formula, symmetry, case, functional, Voronoi spin population of the atom [electrons]
monoclinic hafnium oxide, "P21/c, #14", "substitutional calcium impurity at the hafnium site next to a substitutional tantalum impurity at the hafnium site (Ca_Hf–Ta_Hf), charge -2, spin 1/2, about C1 symmetry, nucleus: Hf with 7 O at 2.06 to 2.25 Å, 3.43 Å from the atom with the most spin", DD-PBE0 on HSE06 geometries, 0.011